Computed values

crystal & system & functional & remark & result \\
\hline
a C dangling bond (backed by three Si, a C adatom over a second-layer C) near the interface of SiO2 on the polar faces of 4H-SiC & 0.5 Å into the amorphous SiO2 from interface 1, the Si face, (0001), of 4H-SiC against SiO2, total charge +1, reaction: among the atoms of C-H + H on an anion, a step that breaks C-H and C-H and forms C-C, Si-C and H-H & HISS & one path at one site in one model; the same calculation in HSE06 missed its lab check & initial-state energy relative to the neutral dangling bond, gas-phase H$_{2}$ and a hole at the 4H-SiC valence-band maximum -4.99 eV; final-state energy referenced to the neutral dangling bond on its own, gaseous H$_{2}$ and a hole at the valence-band top of 4H-SiC -2.83 eV \\
amorphous Ga-Zn oxide (Ga:Zn = 1:1) & Zn atom (with a share of the trapped electrons; neighbours O at 1.94 and 1.98 Å; nearest metal Zn at 2.58 Å; 2.56 Å from the defect) at an O vacancy holding one H (charge -1; as H on metal; the missing O was bonded to 1 Ga and 3 Zn; nearest metals Ga at 1.8 Å, Zn at 2.6 Å, Zn at 2.6 Å, Zn at 2.7 Å and Ga at 2.8 Å) & r²SCAN & not checked against measurements; a learned potential made the glass; metals trap two of the electrons; includes a lasting rearrangement of the glass; without the cell's charged background, about 0.2 eV higher per unit of positive charge; with the core hole its sign may differ & initial-state contribution to the Zn 1s binding energy shift from the average over Zn atoms in the defect-free film 1.27 eV; initial-state Zn 1s core-level binding energy shift relative to the same atom in the defect-free structure 1.02 eV \\
wet-etch step in which aqueous HF$_{2}$⁻ breaks the Si-O bond of the SiO$_{2}$ cluster model Si(OH)$_{2}$F-OSiH$_{3}$ & extra explicit waters: 6, etchant: 1 M, mechanism: associative & PBE0-D3(BJ)/SMD//B3LYP-D4 & this method missed its lab check & complexation free energy at 25 °C (reactant complex minus separated reactants) 7.0 kJ mol⁻¹; free energy of the Si–F bond-forming transition state TS1 relative to the isolated reactants at 25 °C 37.5 kJ mol⁻¹; G(first intermediate, adduct) − G(separated reactants) at 25 °C 11.5 kJ mol⁻¹; relative free energy at 25 °C of the adduct formed as the second intermediate, with the sum of the isolated reactants set to zero 31.8 kJ mol⁻¹; relative Gibbs energy of TS3 (Si-O scission, 25 °C, separated reactants = 0) 35.1 kJ mol⁻¹; relative free energy of the product complex (PC) at 25 °C, with the sum of the isolated reactants set to zero 5.5 kJ mol⁻¹ \\
an extra Ni atom in fluorosilicate glass (SiOF) with 7% F & charge -1, Fermi level at mid-gap, mean over cells' lowest sites & r²SCAN & not checked against measurements; the glass is a bond-switching model & solution energy relative to bulk Ni 4.77 eV; solution energy relative to a free Ni atom 0.18 eV \\